Computed values

[r2SCAN+rVV10] W (110), bare, reaction Hf(NEtMe)4 → C12H31HfN4* + H* (by C-H scission; Hf(NEtMe)4 = tetrakis(ethylmethylamido)hafnium) at a full inhibitor layer of (dimethylamino)trimethylsilane (bound by SiMe3(NMe2) → SiC5H14N* + ½ H2; 2.0 per nm²), 1.48 nm² cell (remark: the inhibitors move aside, over an unknown barrier): reacting C···H separation at the transition state = 1.48 Å, reacting H···W separation at the transition state = 1.82 Å, reacting C···W separation at the transition state = 2.41 Å